Within r2SCAN+rVV10, the reaction AsCl3(g) → AsCl2* + Cl* (dissociative adsorption; AsCl2 goes to the Ge rest atom and Cl to the Ge adatom) at an adatom and the nearest rest atom (bare Ge and bare Ge) on adatom-reconstructed clean Ge(111)-2×2 (periodic surface cell, 1.66 nm²) (remark: not checked against measurements) is found to have a reactant adsorption energy (negative if bound) of -0.64 eV and an energy of reaction, from isolated reactants to product of -1.86 eV.
Pd on Ga's site in CuAu-ordered GaAlAs2 (space group P-4m2) (an ordered alloy) was studied in r2SCAN meta-GGA, where its Bader charge on Pd for defect charge state q = -2 equals -0.18 e.
the reaction SiH3N(CH3)2* → N(CH3)2* + SiH3* on Si-terminated tetragonal MoSi2(112) precovered with 8.1 Cl per nm² (1.24 nm² cell) was studied in RPBE//rev-vdW-DF2 (remark: the surface itself rearranges; the layer has a lower arrangement that the search missed; the layer rearranges into a higher form than its reference, and a lower one may exist; may include a further rebuilding of the surface; the reactant is unbound in this method, so this means little), where its energy barrier for the surface reaction from the adsorbed initial state equals 4.40 eV.
Within DD-r2SCAN, Mn substituting for Mg (Mn(Mg)) in rock salt MgO (total magnetic moment 4 μB for q = +1 and 5 μB for q = 0) (remark: such barriers missed their lab check, and real ones can be far lower) is found to have an Eb,n (classical, CC diagram, q = +1 before capture) of 1.37 eV, an Eb (Marcus), electron capture, q = +1 of 1.60 eV and a hole capture barrier from Marcus theory (initial charge state 0) of 0.33 eV.
As on N's site at the perfect basal screw dislocation in GaN (space group P63mc) (Burgers vector 1/3⟨11-20⟩, line along ⟨11-20⟩, core structure: shuffle set, in the middle of a six-membered ring, one defect per 12.7 Å of line) was studied in HSE06 on r2SCAN geometries (remark: the same calculation in r2SCAN missed its lab check in Si), where its binding energy to the dislocation in charge state 0 (positive = attractive) equals 1.35 eV.
the surface reaction cyclo[CH(O)CH₂CH₂CHCHCH₂CH₂CH](ads) → cod(ads) + O(ads) on Rh(100) (cod: 1,5-cyclooctadiene) was studied in RPBE//rev-vdW-DF2, where its energy barrier for the surface reaction from the adsorbed initial state equals 0.82 eV.
Within r2SCAN meta-GGA, a F–Si defect pair (F(O)–Si(Y)) in cubic Y₂O₃ (charge -2, C1 symmetry, local vibrational mode: the 2nd highest of 2 found about its light atoms, mainly a stretch of O-Si) (remark: the structure may be metastable in r2SCAN; may lie within the host's longitudinal optical band) is found to have a modal KE fraction (O neighbour, 1.78 Å from defect Si) of 0.38, a fraction of the mode's kinetic energy on a nearby O atom (larger contribution of 2 such atoms) of 0.13, a fraction of the mode's kinetic energy localized on the defect's Si atom of 0.13 and a squared amplitude of the normalized mass-weighted eigenvector on a nearby O atom (smaller value of 2 such atoms) of 0.03.
Within r2SCAN ΔSCF, an In atom (neighbours O at 2.09, 2.09, 2.15, 2.17 and 2.19 Å; H at 1.92 Å; nearest metal In at 3.02 Å; 1.92 Å from the defect) at interstitial H (charge -1; as H on metal; nearest metals In at 1.9 Å, In at 1.9 Å, In at 2.4 Å, In at 3.1 Å and In at 3.2 Å) in indium gallium oxide (amorphous, 3 In per 1 Ga) (remark: not checked against measurements; a learned potential made the glass; usually not the lowest form at this charge; without the cell's charged background, about 0.2 eV higher per unit of positive charge) is found to have an In 3d chemical shift in binding energy, referenced to the average of all In sites in the defect-free film of -0.63 eV.
HF₂⁻-driven scission of the Hf–O bond of Hf(OH)₃–OY(OH)₂(H₂O), a cluster model of doped or mixed HfO₂, in aqueous solution (3 additional explicit water molecules, 1 M etchant, pathway in which the metal first binds the incoming group) was studied in LC-ωPBE-D3(BJ)/SMD//B3LYP-D4 (remark: this method missed its lab check; the metal has fewer neighbors than in many solids, so may react far more easily than its film; the metal may hold too few waters; ωB97M-V's barriers on metals are below measured ones; forms with a further bridge, which can be much lower, were left out), where its overall free-energy barrier ΔG‡ (25 °C, largest climb from the reactants or any earlier minimum) equals 73.2 kJ/mol and its log10 of the per-bond transition state theory rate in s⁻¹ at 25 °C in 1 M etchant equals 0.0.
The reaction WF6 → WF5* + F* (dissociative adsorption) on bare InP(110) (1.47 nm² cell) was studied in r2SCAN+rVV10 (remark: this method missed its lab check on barriers), where its energy barrier measured from the adsorbed state equals 0.89 eV, its apparent barrier referenced to separated reactants equals 0.03 eV, its reverse reaction barrier equals 0.50 eV and its overall energy barrier (largest rise from any state to a later one) equals 0.89 eV.
The band of the O-H stretch of hydrogen-bonded OH bonded to Hf and Si (one mode per cell) at the reacting site after the step O-HfCl3* + H2O2 → O-HfCl2(OOH)* + HCl (earlier: HfCl4 binds at O-H and loses Cl as HCl) on α-cristobalite SiO2(101) with 4.9 single silanols per nm² (1.6 nm² cell) was studied in HSE06-D3(BJ) (remark: the product may have lower forms), where its avg. bond length (stretching bonds) equals 0.972 angstrom.
Re_3 cluster on the hydroxylated (1̄11) surface of monoclinic HfO₂ with 2.3 nm⁻² terminal OH and 2.3 nm⁻² bridging OH (lowest-energy motif found, surface reactions not excluded) was studied in r2SCAN+rVV10 (remark: it reacts with the surface, and a lower structure may well be missing), where its min. d(Re–Re), intracluster equals 2.24 angstrom, its shortest distance to a surface H atom equals 1.67 angstrom, its Bader net charge on the supported cluster (positive = electron-deficient) equals 1.11 e, its sum of the Hirshfeld spin moments of the cluster atoms equals 0.8 μB and its adhesion energy relative to the free cluster frozen in its supported geometry (positive = bound) equals 7.34 eV.